First-principles data

At the r²SCAN level, CaAsN [P21/m] shows a reflectance (450 nm) of 32 %, a reflectance (550 nm) of 40 %, a reflectance (633 nm) of 37 % and a reflectance (650 nm) of 37 %. At the HSE level, SrCoZr$_2$N$_4$ [Cmcm, orthorhombic] shows a calculated band gap of 0.97 eV. According to r²SCAN, Hf3NbRu4 [Pmmm] has a shear modulus of 95.3 GPa, a Young's modulus of 250 GPa, a Poisson ratio of 0.31, a density of 12.9 g/cm³, a hydrostatic bulk modulus of 218 GPa and a universal anisotropy index of 0.12. According to r²SCAN, Ba$_2$Mg$_3$In [R$\bar{3}$m, rhombohedral] has an electrons per atom (filled shells, Ba 5p) of 6.0, a band centre from the Fermi level (filled shells, Ba 5p) of -14.03 eV, an electrons per atom (filled shells, In 5s) of 1.7, a band centre from the Fermi level (filled shells, In 5s) of -5.09 eV, an electrons per atom (filled shells, In 5p) of 3.4 and a band centre from the Fermi level (filled shells, In 5p) of -1.49 eV. According to r2SCAN+U, Bi$_2$FeTiO$_6$ [C2/c, monoclinic] has a hole mass (along b) of 9.5 m_e and a hole mass (at 6° from a) of 43 m_e. According to r²SCAN, Pd$_7$ZnP$_2$ [I4/mmm, tetragonal] has a reflectance (450 nm) of 50 %, a reflectance (550 nm) of 55 %, a reflectance (633 nm) of 61 % and a reflectance (650 nm) of 62 %. According to r²SCAN, the 193Ir Mössbauer spectrum of Zr$_5$Mn$_4$Ir [P4/mmm, tetragonal] has an isomer shift against Ir metal (Ir) of 1.39 mm/s. At the r2SCAN+rVV10 level, BaSmCuSe$_2$S [Cmcm, orthorhombic] shows a nearest neighbours (Cu–S) of 2.43 Å, a nearest neighbours (Cu–Se) of 2.46 Å, a nearest neighbours (Sm–S) of 2.76 Å and a nearest neighbours (Ba–S) of 3.16 Å. At the r²SCAN level, SrAg2InF8 [P-1] shows a mean Bader charge (Ag) of 1.08 e, a mean Bader charge (Sr) of 1.73 e, a mean Bader charge (In) of 2.20 e and a mean Bader charge (F) of -0.76 e. At the r2SCAN shifted to the HSE06 gap level, Li$_2$HgRhF$_8$ [Cmmm, orthorhombic] shows a calculated onset above band gap of 0.00 eV, an onset of direct absorption at 10 per μm of 4.15 eV, a direct absorption at 589 nm of 4.9 per μm and an efficiency of an ideal solar cell 0.5 μm thick by direct absorption of 16.4 %. At the r²SCAN level, Ag5Sb [C2/m] shows an elastic constant (C46) of -12.6 GPa. According to r²SCAN, LiCuGa$_2$S$_4$ [I$\bar{4}$, tetragonal] has a hole mass (in the ab plane) of 1.6 m_e and a hole mass (along c) of 1.7 m_e.